| crystal | space group | system | theory | remark | result |
|---|---|---|---|---|---|
| trigonal Sc3PtAu2In3 | No. 157 | Au-site Cu, 1/6 substitution | HSE06 | - | substitutional energy 1.13 eV |
| cubic Hf2RuRh | No. 225 | neutral vacant Ru site, 32-atom cell, μi = μi(pure element) | r2SCAN | - | formation energy E_f 1.95 eV |
| tetragonal Pt3Cu2(110) surface | No. 83 | 17.2 Å thick film | rev-vdW-DF2 | - | workfunction 5.15 eV |
| tetragonal Y2RuPt3Ga4 | No. 115 | neutral Ru-on-Pt antisite (5-fold site), 40-atom cell, μi = μi(pure element) | HSE06 | doubtful: it includes the strain energy of another functional's geometry | formation energy E_f 1.69 eV |
| tetragonal Cu2Te2O5Cl2 | No. 81 | Cl-site F, 1/8 substitution | r2SCAN | not the ground state | substitutional energy -1.37 eV |
| trigonal SnPt3Se8 | No. 164 | neutral vacant Pt site (site 2 of 2), 36-atom supercell | HSE12 | - | DOS within ~0.4 eV of EF 0.216 states/eV per atom |
| tetragonal Zr2ZnIn(110) surface | No. 123 | 8.6 Å thick film | MS-PBEl | - | calculated band gap 0.00 eV |
| stannite-type Cu2HgGeS4 | - | Ge-site Te, 1/4 substitution | LDA | doubtful: it includes the strain energy of another functional's geometry | substitutional energy 2.45 eV |
| tetragonal Ga4SnSb2Se | No. 121 | Sb-site Te, 1/8 substitution | HSE06 | doubtful: it includes the strain energy of another functional's geometry | substitutional energy 0.39 eV |
| rhombohedral Hf4ZrC4N | No. 160 | Zr-site Ti, 1/4 substitution | BEEF-vdW | doubtful: it includes the strain energy of another functional's geometry | substitutional energy 0.50 eV |
| tetragonal Ir3PtAl4(110) surface | No. 123 | 8.2 Å thick film | r2SCAN | - | DOS within ~0.2 eV of EF 0.504 states/eV per atom |
| tetragonal Pt2ZnGa2(100) surface | No. 127 | 6.9 Å thick film | r2SCAN | - | workfunction 4.74 eV |